Calculated properties

TASK gives Mg4SnS4Te [R3m] an electron band mass of 1.23 m0.
WC predicts that MgYNS [P4/mmm] has an electron band mass of 0.32 m0.